EuCu3Mn4O12 (#204) | r2SCAN meta-GGA (remark: not the ground state; doubtful: the run may have ended in a false, metastable or unconverged electronic or spin state) | DOS near EF (about ±0.4 eV): 0.352 states/eV per atom | DOS spin polarization near EF: 78.25 %